[GGA-PBEsol] CoCuAl in I4mm: formation energy from the elements = -0.22 eV atom⁻¹
[r²SCAN] Li3NbS4 in P-43m, arsenic substituting for sulfur, x_As = 12.5%: lattice parameter a = 6.076 Å, avg. dopant–NN distance (4 neighbors) = 2.702 Å